Computed values

A (110)-oriented surface of cubic thallium hexachloroplatinate [Fm-3m, #225] (top layer 2 Cl, then Tl₂PtCl₂, from the bulk band edges) was studied in r²SCAN+rVV10, where its electron affinity equals 5.64 eV.

A (001)-oriented surface of monoclinic Bi1 O4 Y1 [P2/c, #13] (top layer half a plane of O, then half a plane of O, O and YBi, from the bulk band edges) was studied in r2SCAN, where its electron affinity equals 6.74 eV.

Within HSE06, a (130)-oriented surface of orthorhombic Bi2 Cu1 K1 S4 [Cmc2₁, #36] (top layer Cu, then K, from the bulk band edges) is found to have an electron affinity of 3.34 eV.

The (210) surface of K3AuO [Pm-3m] (ending in K2O over KAu, from the bulk band edges) was studied in r²SCAN+rVV10, where its electron affinity equals 1.97 eV.

The (102) surface of SrNiC2 [Amm2] (ending in 2 C over Sr, from the bulk band edges) was studied in r2SCAN, where its electron affinity equals 2.56 eV.

A (001)-oriented surface of orthorhombic Ag1 Ba1 O9 P3 [P2₁2₁2₁, #19] (top layer O, then O and BaO, from the bulk band edges) was studied in r2SCAN, where its electron affinity equals 1.88 eV.

A (001)-oriented surface of verbeekite (palladium diselenide) (top layer Se, then Pd, from the bulk band edges) was studied in HSE06, where its electron affinity equals 5.06 eV. In experiments on PdSe2 (Pbca), the electron affinity is 4.35 eV (nanostructure, 10.5 nm thick nanosheet).

Within r2SCAN, a (001)-oriented surface of monoclinic Ba2 La1 O6 Ru1 [C2/m, #12] (top layer half a plane of La, then O, from the bulk band edges) is found to have an electron affinity of 1.34 eV.

A (20-1)-oriented surface of monoclinic Se3 V2 [C2/m, #12] (top layer Se, then Se and Se, from the bulk band edges) was studied in r²SCAN+rVV10, where its electron affinity equals 5.15 eV.

Within r²SCAN+rVV10, a (-111)-oriented surface of triclinic Au1 P10 [P-1, #2] (top layer Au₂P, then 2 P, from the bulk band edges) is found to have an electron affinity of 3.86 eV.

A (001)-oriented surface of orthorhombic barium aluminate [P2₁2₁2₁, #19] (top layer Al₂O₃, then Al₂O₃, from the bulk band edges) was studied in r2SCAN, where its electron affinity equals 2.25 eV.

Within r²SCAN+U, a (01-2)-oriented surface of triclinic strontium cobalt tungstate [P-1, #2] (top layer O, then O, from the bulk band edges) is found to have an electron affinity of 3.35 eV.

A (001)-oriented surface of tetragonal In3 Ru1 [P4₂/mnm, #136] (top layer half a plane of In, then In, from the bulk band edges) was studied in r2SCAN, where its electron affinity equals 3.66 eV.

Within r2SCAN, the (0001) surface of BaAl2Sb2O7 [R32] (ending in half a plane of Ba over 3 O, from the bulk band edges) is found to have an electron affinity of 1.15 eV.

Within r²SCAN+U, a (11-20)-oriented surface of rhombohedral O6 V1 Y3 [R-3, #148] (top layer O, then Y and O, from the bulk band edges) is found to have an electron affinity of 1.92 eV.

A (01-12)-oriented surface of rhombohedral Cu1 Gd1 O2 [R-3m, #166] (top layer O, then GdCu, from the bulk band edges) was studied in HSE06, where its electron affinity equals 1.44 eV.